When SnO2 (P42/mnm) with Ce on 2.08% of the Sn sites (5.7×10²⁰ cm⁻³) (periodic array of neutral dopants, at the undoped r2SCAN lattice, no spin-orbit coupling) is calculated with r2SCAN (remark: not checked against measurements), the mean energy of the Ce f level in the conduction band (above the valence band edge) is 2.76 eV, the bottom of the Ce f level in the conduction band (above the valence band edge) is 2.37 eV, the top of the Ce f level in the conduction band (above the valence band edge) is 3.2 eV, the filling of the Ce f level in the conduction band is 0.0 % and the share on Ce of the Ce f level in the conduction band is 90 %.